First-principles data

rhombohedral InGaZnO₄ (R3m) with Re substituting for 11.1% of the In (1.4×10²¹ dopants per cm³), crystal with Ga and Zn in separate layers, periodic array of neutral dopants, at the undoped r2SCAN lattice, no spin-orbit coupling / HSE06 on r²SCAN geometries (remark: not checked against measurements) / minority-channel Re d-level centroid in the conduction band, E − E_VBM: 4.77 eV / E_min − E_VBM of the minority-spin Re d level in the conduction band: 4.67 eV / top of the minority-spin Re d level in the conduction band above the valence band edge: 4.83 eV / occupancy of the minority-spin Re d resonance in the conduction band: 0.0 % / minority-spin Re d conduction-band level weight on Re: 73 %